DFT results

crystal & space group & case & theory & remark & defect formation enthalpy ΔHf [eV] \\
\hline
SiGe & Cm & neutral Ge vacancy (V_Ge) (site 3 of 4), Ge-rich limit, 32-atom supercell under -2% (11-20) biaxial strain ({110} of the parent cubic lattice) & WC & doubtful: it includes the strain energy of another functional's geometry & 1.90 \\
rhombohedral Sb2Te3 & - & neutral Te on the Sb site (Te_Sb), Sb-rich limit, 35-atom supercell & r2SCAN+D3(BJ) & - & 1.37 \\
stishovite (SiO2) & - & neutral O vacancy (V_O), O-rich limit, 24-atom supercell & DFT (PBE) & - & 6.22 \\
SnGeO4 & Cmmm & neutral Li interstitial (Li_i), 24-atom supercell, referenced to the pure elements & r2SCAN meta-GGA & - & 0.00 \\
PtAu & R-3m & neutral Au interstitial, 32-atom cell, Au-rich & PET-OMAD-S (machine-learned potential) & - & 5.73 \\
Al2Ga3P4As & Cm & neutral P vacancy (V_P) (site 3 of 4), 30-atom supercell, referenced to the pure elements & DFT (PBEsol) & - & 3.97 \\
Ru6NbTa & C2/m & neutral Ta vacancy (V_Ta), 32-atom supercell, referenced to the pure elements & DFT-LDA & - & 4.14 \\
D023 ZrAl3 & I4/mmm & neutral Al vacancy (site 3 of 3), 40-atom cell, Al-rich & PET-OMAD-S (machine-learned potential) & - & 1.56 \\
GaAlP2 & P-4m2 & neutral Al-on-Ga antisite, 32-atom cell, from the pure elements & DFT (PBE) & - & -0.41 \\
MoW2GeSi5 & I4mm & neutral Mo on the Si site (Mo_Si) (site 3 of 5), 36-atom supercell, referenced to the pure elements & DFT (PBEsol) & - & 3.54 \\
Ni2B & I4/mcm & neutral B vacancy, 24-atom cell, Ni-rich & PET-OMat-S (machine-learned potential) & - & 0.23 \\
AlSc3N4 & I4/mmm & neutral N vacancy (V_N) (next to 1 Al and 5 Sc), 32-atom supercell, referenced to the pure elements & r2SCAN meta-GGA & - & 4.20 \\
NiCoCr2Sb2 & R3m & neutral Co on the Cr site (Co_Cr) (next to 1 Co and 3 Ni), 24-atom supercell, referenced to the pure elements & DFT (PBEsol) & - & 0.30 \\
H4CdZnO4 & P2/m & neutral H vacancy (V_H) (site 2 of 2), 30-atom supercell, referenced to the pure elements & rev-vdW-DF2 & - & 2.36 \\
Rh3YC & Pm-3m & neutral C vacancy (V_C), 40-atom supercell, referenced to the pure elements & MACE-MPA-0 (machine-learned potential) & - & 0.07 \\
WMoAl10 & P312 & neutral Al vacancy (site 2 of 5), 36-atom cell, from the pure elements & DFT (PBE) & - & 1.89 \\
Cu3Au-type Au3Pd & - & neutral Au vacancy (V_Au), Au-rich limit, 32-atom supercell & DFT (PBE) & doubtful: it includes the strain energy of another functional's geometry & 0.58 \\
ZrN & P6_3/mmc & neutral Zr vacancy (V_Zr), N-rich limit, 36-atom supercell & DFT (PBE) & doubtful: it includes the strain energy of another functional's geometry & 0.57 \\
AlGa2PAs2 & I-4m2 & neutral Al on the Ga site (Al_Ga), 30-atom supercell, referenced to the pure elements & PET-MAD-S 1.6+D3(BJ) (machine-learned potential) & - & -0.36 \\
MgZnO2 & R-3m & neutral Zn-on-Mg antisite, 28-atom cell, from the pure elements & MACE-MPA-0 (machine-learned potential) & - & 2.80 \\
HfZrN2 & P4/mmm & neutral N vacancy (V_N) (next to 4 Hf and 2 Zr), 32-atom supercell, referenced to the pure elements & DFT (PBE) & doubtful: it includes the strain energy of another functional's geometry & 3.15 \\
SnGeSi2O8 & C2 & neutral O vacancy (V_O) (site 2 of 4), 24-atom supercell, referenced to the pure elements & DFT (PBE) & doubtful: it includes the strain energy of another functional's geometry & 3.62 \\
GeSiO4 & P-421m & neutral Si vacancy, 24-atom cell, from the pure elements & DFT-LDA & doubtful: it includes the strain energy of another functional's geometry & 15.03 \\
ZrS2 & - & neutral Zr vacancy (V_Zr) in a sheet, S-rich limit, 36-atom supercell & SevenNet-0+D3(BJ) (machine-learned potential) & - & 2.03 \\
Zn5MgO6 & P31m & neutral O vacancy (V_O) (site 2 of 3), 36-atom supercell, referenced to the pure elements & MACE-MPA-0 (machine-learned potential) & - & 4.32 \\
Sn3SiGe4 & Cm & neutral Sn-on-Si antisite, under -0.5% of biaxial strain in the (11-20) plane (on the ordered crystal's own axes), 32-atom cell, from the pure elements & DFT (PBE) & - & -0.32 \\
Pb2SeTe & P-1 & neutral Pb on the Te site (Pb_Te) (site 2 of 2), 24-atom supercell, referenced to the pure elements & PET-OMat-S (machine-learned potential) & - & 2.23 \\
Ge2SiC & Pmn2_1 & neutral H interstitial (H_i), 32-atom supercell, referenced to the pure elements & DFT-LDA & doubtful: it includes the strain energy of another functional's geometry & 0.08 \\
SnSSe & P3m1 & neutral Se vacancy (V_Se) (site 1 of 3), 36-atom supercell, referenced to the pure elements & PET-OMAD-S+D3(BJ) (machine-learned potential) & - & 1.41 \\
HfZrTi2Si8 & C222 & neutral Si vacancy (next to 2 Hf, 9 Si and 3 Ti), 36-atom cell, from the pure elements & AM05 & doubtful: it includes the strain energy of another functional's geometry & 2.85 \\
PtTiSi & F-43m & neutral Ti on the Pt site (Ti_Pt), 24-atom supercell, referenced to the pure elements & DFT (PBE) & - & 4.69 \\
Ti2Zr2Si3Ge & P1 & neutral Si on the Ge site (Si_Ge), 32-atom supercell, referenced to the pure elements & DFT (PBEsol) & - & -0.28 \\